We ran r²SCAN on the point defect V_O (q = 0) in Ca₂AlNbO₆ (space group R3, no. 146) (oxygen chemical potential at its upper limit) and found that its ΔEf is 6.51 eV. We ran r2SCAN+U on the point defect V_O (q = 0) in CaCdMn₁₁Al₇Si₁₁O₄₄(AsO₄) (space group P1, no. 1) (oxygen chemical potential at its upper limit) and found that its ΔEf is 2.54 eV.